Calculated properties

crystal	case	method	result
β-Si3N4(0001) with 6.0 NH2 and 6.0 NH per nm²	reaction N-H* + SiBr4 → N-SiBr3* + HBr (first ligand exchange), 1.50 nm² cell	HSE06-D3(BJ)//r2SCAN+rVV10	calculated E$_{gap}$ (thin slab, incl. surface states, before reaction) 4.14 eV; pre-reaction HOMO level of the slab relative to E$_{vac}$ -4.87 eV; E$_{LUMO}$ − E$_{vac}$ of the slab before reaction -0.73 eV; calculated E$_{LUMO}$ − E$_{HOMO}$ of the thin slab after the step (surface states counted, any volatile product removed) 3.99 eV; ε$_{HOMO}$ of the product slab relative to the vacuum level after removal of any volatile product -5.50 eV; E$_{LUMO}$ of the reacted slab vs. vacuum (any gas-phase product removed) -1.51 eV
α-cristobalite SiO2(101) with 4.9 single silanols per nm²	reaction O-Ge(OMe)3* + Se(SiMe3)2 → O-Ge(OMe)2(Se(SiMe3))* + SiMe3(OMe) (ligand swap with a co-reactant; following O-H* + Ge(OMe)4 → O-Ge(OMe)3* + MeOH; the grafted Ge is bonded to one O of the surface), 1.63 nm² cell	HSE06-D3(BJ)//r2SCAN+rVV10	calculated E$_{gap}$ (thin slab, incl. surface states, before reaction) 7.11 eV; pre-reaction HOMO level of the slab relative to E$_{vac}$ -8.29 eV; E$_{LUMO}$ − E$_{vac}$ of the slab before reaction -1.18 eV; calculated E$_{LUMO}$ − E$_{HOMO}$ of the thin slab in the TS configuration (surface states counted) 5.25 eV; calculated E$_{LUMO}$ − E$_{HOMO}$ of the thin slab after the step (surface states counted, any volatile product removed) 5.52 eV; ε$_{HOMO}$ of the product slab relative to the vacuum level after removal of any volatile product -6.81 eV